hybrid DFT (HSE06) run on In3P2As (I-4m2) finished: calculated VBM–CBM gap = 0.83 eV
DFT (PBEsol) run on ZnAg3 (P6_3/mmc), (0001)-oriented surface, 11.6 Å thick layer finished: electron work function = 4.73 eV
DFT (PBE) run on CoWP (Pnma), (010)-oriented surface, 7.5 Å thick layer finished: electron work function = 4.80 eV
DFT (PBEsol) run on Cd2PCl (R3m), neutral Cl-on-P antisite, 28-atom supercell, elemental reference states finished: defect formation enthalpy ΔHf = -1.74 eV